DFT results

* F/Si(100)-(2×1) (1 ML, one F per dimer atom), surface Si atom (bonded to F and 3 Si, and to N of the adsorbate; 1.2 Å below the adsorbate-free surface's top heavy atom) beside intact adsorbed HfCp(NMe2)3, adsorption density 0.85 nm⁻²: r2SCAN on r2SCAN+rVV10 geometries (remark: partly dissociated, with a bond stretched by over 18%; at best metastable, as a reacted form is lower) Bader charge of Si (ground state) 1.25 e, Bader charge of Si (with the core hole, counting its charge) 0.14 e
* hydroxylated monoclinic HfO2(001), with 7.6 bridging OH per nm², Si atom (in Cl5Si2; bonded to 3 Cl and Si) of the adsorbed product of the step O-H* + Si2Cl6 → O-Si(SiCl3)Cl2* + HCl (SiCl3 = trichlorosilyl), coverage 0.95 per nm²: r2SCAN on r2SCAN+rVV10 geometries (remark: the product may have lower forms) Bader charge of Si (ground state) 1.77 e, Bader charge of Si (with the core hole, counting its charge) 1.32 e, adsorbate's gain of Bader electrons with the core hole (which overstates the charge transfer) 0.18
* zinc-blende GaP (space group #216), silicon substituting for gallium neighboring a gallium vacancy defect (SiGa–VGa), charge -2, atom: Si with 4 P at 2.22 to 2.30 Å, part of the defect: DFT (r2SCAN) Bader charge of Si (ground state) 1.90 e
* wurtzite AlN (space group #186), lithium substituting for aluminum neighboring silicon substituting for aluminum (LiAl–SiAl), charge -1, atom: Si with 4 N at 1.70 to 1.80 Å, part of the defect: DFT (r2SCAN) Bader charge of Si (ground state) 3.02 e
* clean monoclinic ZrO₂(001) surface, Si atom (in C3H9Si; bonded to 3 C, and to O of the surface) of reacted SiMe3Cl (split into C3H9Si (on O) and Cl (on Zr)), adsorption density 0.93 nm⁻²: r2SCAN on r2SCAN+rVV10 geometries (remark: the surface is metastable, as it has a lower form; other products may be lower) Bader charge of Si (ground state) 2.89 e, Bader charge of Si (with the core hole, counting its charge) 2.20 e, adsorbate's gain of Bader electrons with the core hole (which overstates the charge transfer) 0.26
* HfSiO₄ (space group #141), hafnium vacancy defect neighboring a hydrogen interstitial defect (v_{Hf}–Hᵢ), net charge -1 e: DFT (r2SCAN) Bader charge of Si (one atom 2.8 Å from the defect's centre) 3.19 e, Bader charge of O (one atom 2.8 Å from the defect's centre) -1.43 e, Bader charge of O (one atom 2.9 Å from the defect's centre) -0.85 e, Bader charge of Si (one atom 3.0 Å from the defect's centre) 3.19 e, Bader charge of Hf (one atom 3.3 Å from the defect's centre) 2.73 e, Bader charge of Si (one atom 3.3 Å from the defect's centre) 3.18 e
* hydroxylated hexagonal La2O3(0001), with 10.0 OH per nm², Si atom (in Cl5Si2; bonded to 3 Cl and Si, and to O of the surface) of the adsorbed product of the step O-H* + Si2Cl6 → O-Si(SiCl3)Cl2* + HCl (SiCl3 = trichlorosilyl), coverage 0.83 per nm²: r2SCAN on r2SCAN+rVV10 geometries (remark: one of several forms of this termination; the surface is metastable, as it has a lower form; the product may have lower forms) Bader charge of Si (ground state) 2.40 e
* clean β-Si₃N₄(0001) slab, Si atom (in C2H7Si; bonded to H and 2 C, and to N of the surface) of reacted SiHMe3 (split into C2H7Si (on N and Si) and CH3 (on Si)), adsorption density 0.67 nm⁻²: r2SCAN on r2SCAN+rVV10 geometries (remark: the surface is metastable, as it has a lower form; other products may be lower) Bader charge of Si (ground state) 2.81 e, Bader charge of Si (with the core hole, counting its charge) 2.06 e, adsorbate's gain of Bader electrons with the core hole (which overstates the charge transfer) 0.46
* Ge(111) with a full monolayer of H, one bound to each top Ge atom, Si atom (in C3H9Si; bonded to 3 C, and to Ge of the surface) of the adsorbed product of the step Ge-H* + SiMe3(NMe2) → Ge-SiMe3* + HNMe2, adsorption density 0.80 nm⁻²: r2SCAN on r2SCAN+rVV10 geometries (remark: the product may have lower forms) Bader charge of Si (ground state) 2.33 e, Bader charge of Si (with the core hole, counting its charge) 1.30 e, adsorbate's gain of Bader electrons with the core hole (which overstates the charge transfer) 0.75
* NbC (space group #225), silicon interstitial defect (Siᵢ): DFT (r2SCAN) Bader charge of Si 2.54 e, magnetic moment of Si 0 μB, relaxation volume 16.6 Å³, shortest Si-C distance 1.86 Å, shortest Si-Nb distance 2.35 Å